Calculated properties

1. orthorhombic Sr3Zn3Ga8 (#71): r²SCAN ΔEf -0.38 eV/atom
2. rhombohedral Sc2TeSe (#166): r²SCAN shear modulus μ 36.7 GPa, modulus of elasticity in tension 94.9 GPa, Poisson's ratio (μ) 0.29, mass density 5.39 g/cm³, bulk modulus 76.5 GPa, universal anisotropy 2.2